Simulation summary

Formula; Space group; Case; Functional; Result
NaLiNb2O6; R3; shear strain of +0.75% between the [0001] and [1-100] directions; DFT (PBE); "reciprocal of the direction-averaged inverse hole effective mass 2.948 m₀; strain energy 0.065 meV per atom; stress in shear 0.221 GPa"
W3MoSe8; Pmm2; -2% biaxial strain in the (010) plane; PBE+D3(BJ); V/N 19 Å^3/atom
Cu2TaNbS6; Pmc21; -; r2SCAN0; calculated minimum direct band gap 1.967 eV
Cs2MoNaF6; Fm-3m; -; HSE06 hybrid DFT; largest local spin magnetic moment μ_spin 1.768 Bohr magnetons